DFT results

Task: estimate the r2SCAN result for monoclinic TiGeRuO6 (space group P21).
Answer: decomposition energy (negative if stable) 11 meV/atom

Task: estimate the r2SCAN+rVV10 result for monoclinic Ca5Si6O17·5H2O (space group Cm).
Answer: atomic volume 11 Å³ per atom

Task: estimate the r2SCAN+U result for monoclinic VFeO4 (space group Pc).
Answer: crystallographic density Dx 4.52 g/cm³ and decomposition energy (negative if stable) 68 meV/atom
In experiments on VFeO4 (P-1), the density is 3.6 g/cm³.

Task: estimate the r2SCAN result for the (001) surface of GdCo (space group I41/amd).
Answer: work function φ 2.3 eV

Task: estimate the r2SCAN result for the (105) surface of tetragonal Mn2NdSi2 (space group I4/mmm).
Answer: surface formation energy 1.5 J/m^2

Task: estimate the r2SCAN result for tetragonal tungsten bronze Nb5Ba3O15.
Answer: incompressibility 171 GPa

Task: estimate the HSE06+D3 result for FeHfZrS5 (space group P21/c).
Answer: calculated electronic band gap 0.9 eV

Task: estimate the HSE06 result for Na2BaMgI6 (space group P21).
Answer: calculated lowest direct bandgap 4.37 eV and calculated band gap including spin-orbit coupling 4.04 eV